Simulation summary

DFT-r2SCAN gives LuMoO4 (C2/c) a mean linear thermal expansion at 300 K in the full quasi-harmonic approximation by r2SCAN of 7.4 10⁻⁶/K and a share of the positive part of the expansion at 300 K that modes with a negative Grüneisen parameter cancel, by r2SCAN of 0.00 %. DFT-r2SCAN predicts that Sr3Ni2Cu4P6 (Immm) has a bulk modulus of 84 GPa. DFT-r2SCAN predicts that a (110)-oriented Fe7Rh surface (Im-3m) has a surface energy of 2.43 J/m². DFT-HSE06 gives α-Cd3TeO6 (remark: without LO-TO splitting) a highest zone-center phonon of 728 cm⁻¹. r²SCAN+rVV10 gives Ga3Te (R-3m) a volume of 22.0 Å³ per atom. DFT-r2SCAN gives BiGaO3 (Pcca) a formation energy of -1.69 eV per atom. DFT-r2SCAN gives a (11-20)-oriented ordered ZnTe0.75Se0.25 surface (R3m) a surface energy of 0.30 J/m². r²SCAN+U+rVV10 predicts that a (21-30)-oriented MoBr3 surface (P63/mcm) has a surface energy of 0.13 J/m². HSE06 with spin-orbit coupling where it matters, over all directions predicts that YInSe2 (R-3m) has an electron effective mass of 0.81 electron masses. DFT-r2SCAN predicts that a (10-14)-oriented AgSbTe2 surface (R-3m) has a surface energy of 0.24 J/m². r²SCAN+U gives GaVF6 (R-3) a bulk modulus of 37 GPa. DFT-PBEsol predicts that the (11-20) surface of Zr3O (R-3c) has a work function of 3.73 eV. r²SCAN+U gives AgMn(PO4)2 (P21/c) a magnetic moment of 0.00 μB per atom. time-dependent r²SCAN gives Li3Cu2Al3 (R3m) a main peak of electron energy loss by TDDFT of 14.8 eV. DFT-HSE06 gives Cu2MgSiSe2S2 (Pmn21) a volume of 20.6 Å³ per atom. Boltzmann equation in r²SCAN predicts that ZrTe4 (P4/mcc) (remark: without scattering by electrons; metallic, and in good metals electrons carry most of the heat; the lattice part leaves out scattering by electrons, so may be too high) has an electronic thermal conductivity by Wiedemann Franz at 300 K (r2SCAN) of 8.10 W/(m K), a ratio of the best direction's lattice thermal conductivity to the worst's at 300 K by the Boltzmann equation in r2SCAN of 1.62, a lattice thermal conductivity in its worst direction at 300 K by the Boltzmann equation in r2SCAN of 3.28 W/(m K) and a mean lattice thermal conductivity in r2SCAN at 300 K of 3.95 W/(m K). r²SCAN+U with independent particles and HSE06's gap, at long wavelengths predicts that Ti2VO5 (C2/c) (gap: HSE06, wavelength: 589, thickness: 30) has a long-wave refractive index by independent particles of 2.88 and a long-wave birefringence by independent particles of 0.510. r²SCAN with the coupling to phonons predicts that CsSrHg4 (P6/mmm) has a Sommerfeld coefficient γ in r2SCAN of 12.95 mJ/(mol K²). DFT-r2SCAN predicts that Sc3MgN (Pm-3m) has a root-mean-square Fermi velocity of 1.13 10⁵ m/s, a plasma frequency along a of 1.24 eV, a plasma frequency along b of 1.24 eV and a plasma frequency along c of 1.24 eV. Meep, on r²SCAN gives Li2Cu3 (P-1) a wire-grid extinction ratio at 193 nm of 1.8 dB and a wire-grid transmittance at 193 nm of 15 %. DFT-r2SCAN gives TiNiSi-type YPdAl a magnetic moment of 0.00 μB per atom. DFT-r2SCAN predicts that the (101) surface of Sr5Ag2O8 (I4/mmm) has an ionization energy of 5.02 eV. PBE0 gives Sc4In2O9 (P-3c1) a volume of 12.0 Å³ per atom. DFT-PBEsol gives Ca2ScSbO6 (P21/c) (temperature: 300) a lattice thermal conductivity in its best direction at 300 K by the Boltzmann equation in PBEsol of 6.35 W/(m K), a mean lattice thermal conductivity with one isotope of each element at 300 K by the Boltzmann equation in PBEsol of 6.02 W/(m K), a share of the heat-carrying phonons' scattering that is by four-phonon collisions at 300 K by the Boltzmann equation in PBEsol of 10.3 %, a free path beyond which half of the heat is carried at 300 K by the Boltzmann equation in PBEsol of 40.6 nm, a lattice thermal conductivity along a at 300 K by the Boltzmann equation in PBEsol of 5.83 W/(m K) and a lattice thermal conductivity along b at 300 K by the Boltzmann equation in PBEsol of 5.82 W/(m K).